PBEsol gives LaAl [Pm-3m] an electronic DOS in a window of about ±0.2 eV centered on the Fermi energy of 0.441 states/eV per atom, an avg. Fermi velocity v_F of 4.106 10⁵ m/s, an isotropic shear modulus μ (Hill approximation) of 32.60 GPa, an E_VRH of 81.64 GPa, a second-order elastic constant C11 of 75.29 GPa and a second-order elastic constant C12 of 44.74 GPa. HSE06 gives Au3Al2 [I4/mmm] an electronic DOS in a window of about ±0.2 eV centered on the Fermi energy of 0.212 states/eV per atom. HSEsol gives monoclinic Mo5 Sc1 [C2/m] an electronic DOS in a window of about ±0.2 eV centered on the Fermi energy of 0.535 states/eV per atom. PBEsol predicts that cubic Co1 Mn2 Si1 [F-43m] (lattice parameters set to Mn2RuSi values) (remark: doubtful) has an electronic DOS in a window of about ±0.2 eV centered on the Fermi energy of 0.791 states/eV per atom, an avg. Fermi velocity v_F of 1.317 10⁵ m/s, a spin polarization near the Fermi level of 98.23 % and a maximum local spin moment of 2.731 μ_B.